First-principles data

DFT (r2SCAN) gives ordered Hf0.25Zr0.25Ti0.5GeSi (C2, #5) a near-Fermi-level density of states (DOS, window half-width ≈ 0.4 eV) of 0.326 states/eV per atom and a ΔH_mix relative to HfTiGe2Si2 (C2) and ZrTiGe2Si2 (C2) of 0.077 meV atom⁻¹.
r²SCAN+D3(BJ) predicts that PdTa2S3Se3 (Cm, #8) has a near-Fermi-level density of states (DOS, window half-width ≈ 0.4 eV) of 0.130 states/eV per atom.